Computed values

Compound; Space group; Case; Theory; Remark; Transition level (1+/1-) above Ev [eV]; ∂(ε(+1/-1) − E_VBM)/∂P [meV/GPa]; Pressure derivative of the (+1/-1) level depth below the conduction-band minimum [meV/GPa]
monoclinic HfO2; P21/c; La on Hf's site next to S on O's site, in its lowest form at each charge; DFT-r2SCAN; not checked against measurements; 1.51; -8; 14